Computed values

LiInSnO<sub>4</sub> in Imma / r²SCAN / mean atoms-in-molecules (AIM) basin volume for Li: 3.7 Å3 / mean atoms-in-molecules (AIM) basin volume for In: 11.7 Å3 / mean atoms-in-molecules (AIM) basin volume for Sn: 10.1 Å3 / mean atoms-in-molecules (AIM) basin volume for O: 15.9 Å3
η-Zr<sub>3</sub>V<sub>3</sub>N / r²SCAN / N(E<sub>F</sub>): 0.81 per eV per atom